Simulation summary

crystal  system  theory  result
SiH3N(CH3)2 adsorbed on Si-terminated ZrSi2(021) (axes c < a < b)  -  rev-vdW-DF2  change in zero-point energy upon adsorption 0.01 eV; net Bader charge of the adsorbate -0.69 e; adsorbate-induced work function change, one adsorbate per 0.92 nm² -1.02 eV; harmonic ν_max of the adsorbate 3023 cm-1
CH3NH2 adsorbed on the Ru (10-11) facet  -  rev-vdW-DF2  change in zero-point energy upon adsorption 0.08 eV; net Bader charge of the adsorbate 0.13 e; adsorbate-induced work function change, one adsorbate per 0.93 nm² -1.08 eV; harmonic ν_max of the adsorbate 3402 cm-1
SiCl3N(CH3)2/δ-Ni2Si(100) (Ni-terminated, axes b < a < c)  -  rev-vdW-DF2  change in zero-point energy upon adsorption 0.04 eV; net Bader charge of the adsorbate 0.03 e; adsorbate-induced work function change, one adsorbate per 1.05 nm² -0.91 eV; harmonic ν_max of the adsorbate 3038 cm-1
AlH2(acac) adsorbed on Al-terminated RuAl(100)  acac: acetylacetonate  rev-vdW-DF2  change in zero-point energy upon adsorption -0.01 eV; net Bader charge of the adsorbate -1.92 e; adsorbate-induced work function change, one adsorbate per 1.07 nm² 0.13 eV; harmonic ν_max of the adsorbate 3054 cm-1